First-principles data

According to WC, tetragonal ordered In0.8Ga0.2As (100) (#82) (19.0 Å film) has a conduction band minimum below the vacuum level of 3.78 eV.
At the r2SCAN meta-GGA level, tetragonal Ti5PtZn2 (100) (#139) (7.6 Å film) shows an electronic DOS in a window of about ±0.2 eV centered on the Fermi energy of 1.334 states/eV per atom.
According to DFT-LDA, monoclinic silicon disulfide (#14) has a theoretical largest gap near EF of 2.784 eV and a theoretical energy separation between the highest filled and lowest empty states of 2.784 eV.
According to DFT-LDA, a neutral Pt-on-Bi antisite in Pt5InBi (P4/mmm) (28-atom cell, from the pure elements) (remark: doubtful: it includes the strain energy of another functional's geometry) has a formation enthalpy of 1.42 eV.
At the DFT (PBEsol) level, monoclinic Zr2TiC2 (010) (#12) (7.0 Å film) shows a surface formation energy of 1.81 J/m².
According to DFT (PBEsol), Br incorporated on the Te sublattice (Br_Te) in monoclinic La4SbAs2Te (#10) (1 in 4) has an electronic DOS in a window of about ±0.4 eV centered on the Fermi energy of 0.347 states/eV per atom.
According to r2SCAN+D3(BJ), tetragonal Cs2AgAuF6 (#139) (remark: doubtful: it includes the strain energy of another functional's geometry) has an E_f of -1.96 eV/atom.
According to PET-OMAD-S (machine-learned potential), tetragonal SrMgHfPt2 (#119) has a lowest zone-centre optic mode frequency (negative when imaginary) of 92.15 cm-1.
According to DFT-LDA, wolframite indium tantalate (#13) has a theoretical largest gap near EF of 3.569 eV and a theoretical energy separation between the highest filled and lowest empty states of 3.569 eV.
At the rev-vdW-DF2 level, monoclinic Ac2SiI2 (#12) (remark: doubtful) shows a CBM effective mass of 0.34 m₀.
According to TM, P substituting for S (site 1 of 3) in Ti4PdS8 (C2/m) (1 in 16) has an electronic DOS in a window of about ±0.4 eV centered on the Fermi energy of 0.367 states/eV per atom.
According to rVV10, rhombohedral rubidium oxide (11-20) (#166) (8.3 Å film) (remark: doubtful: it includes the strain energy of another functional's geometry) has a surface formation energy of 0.35 J/m².
At the r2SCAN meta-GGA level, orthorhombic La2Ir3CuAl4 (#21) shows an electronic DOS in a window of about ±0.4 eV centered on the Fermi energy of 0.644 states/eV per atom.
At the HSE06 hybrid DFT level, tetragonal ThRh2B2C (100) (#139) (7.7 Å film) shows a theoretical Eg of 0.00 eV.
At the DFT (PBEsol) level, P substituting for Se in YTlSSe (P63mc) (1 in 8) shows an energy of substitution of 2.33 eV.
According to DFT (PBEsol), the (0001) surface of Mg2In3 (R-3m) (12.2 Å film) has a surface formation energy of 0.58 J/m².